## 2H-MoSe2 (P63/mmc) with V on 4.17% of the Mo sites (6.7×10²⁰ cm⁻³), bulk layered crystal, periodic array of neutral dopants, at the undoped r2SCAN+rVV10 lattice, no spin-orbit coupling
LAK on r2SCAN+rVV10 geometries results
remark: the same calculation in HSE06 missed its lab check; the sampled k-points may miss some valleys
m*_opt (holes): 1.09 m₀
ωp (unscreened): 0.921 eV

## F-43m phase of GaP with C-for-P substitution at 6.25% of the P positions (doping level 1.5×10²¹ cm⁻³), periodic array of neutral dopants, at the undoped r2SCAN lattice, no spin-orbit coupling
LAK on r2SCAN geometries results
remark: the same calculation in HSE06 missed its lab check
m*_opt (holes): 0.528 m₀
ωp (unscreened): 2.01 eV